First-principles data

Ti2Co2Pd2GaAl (P-4m2), on the lattice of Mn2Co2Pd2GaAl / r²SCAN / net moment: 0.47 μB per atom